First-principles data

(001) surface of SnF4, reaction Sn(acac)4* → Sn vacancy + Sn(acac)4(g) at a top Sn atom (originally bonded to 6 F), surface area of 1.65 nm² per cell
functional: rev-vdW-DF2//r²SCAN+rVV10
remark: not checked against measurements; a state is an ion pair, not a neutral adsorbed molecule; a state may be metastable; crowded by its periodic images
desorption energy of the etch product: 3.56 eV

fluorinated α-Al2O3 (0001) surface with an F coverage of 15.3 nm⁻², reaction Al(OH)3* → Al vacancy + Al(OH)3(g) at a top Al atom (originally bonded to 3 O and 3 F), surface area of 1.37 nm² per cell
functional: ωB97M-V//r²SCAN+rVV10
remark: not checked against measurements
desorption energy of the etch product: 5.26 eV

unmodified β-Ga2O3(010) surface, reaction Ga(HCOO)3* + 3 H* (on O) → Ga vacancy holding 3 H + Ga(HCOO)3(g) at a top Ga atom (originally bonded to 3 O), surface area of 1.37 nm² per cell
functional: HSE06-D3(BJ)//r²SCAN+rVV10
remark: not checked against measurements; a state may be metastable; the surface is metastable, as it has a lower form
desorption energy of the etch product: 4.90 eV

amorphous HfOF2, reaction HfCl3* + F* → Hf vacancy + HfFCl3(g) at a top Hf atom (originally bonded to 6 F), 1.39 nm² cell
functional: r²SCAN+rVV10
remark: not checked against measurements; one site of one small amorphous model
desorption energy of the etch product: 2.82 eV

(100) surface of HfF4, reaction HfI3* + F* → Hf vacancy + HfFI3(g) at a top Hf atom (originally bonded to 6 F), surface area of 1.52 nm² per cell
functional: r²SCAN+rVV10
remark: not checked against measurements
desorption energy of the etch product: 2.77 eV

bare bixbyite In2O3(111) surface, reaction InCl3(py)2* + 3 H* (on O) → In vacancy holding 3 H + InCl3(py)2(g) (py = pyridine) at a top In atom (originally bonded to 5 O), surface area of 1.78 nm² per cell
functional: ωB97M-V//r²SCAN+rVV10
remark: not checked against measurements; a state may be metastable
desorption energy of the etch product: 3.09 eV

amorphous AlF3 model, reaction Al(hfac)2* + F* → Al vacancy + AlF(hfac)2(g) at a top Al atom (originally bonded to 5 F), surface area of 1.39 nm² per cell
functional: rev-vdW-DF2//r²SCAN+rVV10
remark: not checked against measurements; crowded by its periodic images; one site of one small amorphous model
desorption energy of the etch product: 3.23 eV

amorphous ZrF4 model, reaction ZrCl4* → Zr vacancy + ZrCl4(g) at a top Zr atom (originally bonded to 6 F), surface area of 1.39 nm² per cell
functional: ωB97M-V//r²SCAN+rVV10
remark: not checked against measurements; a state may be metastable; one site of one small amorphous model
desorption energy of the etch product: 1.49 eV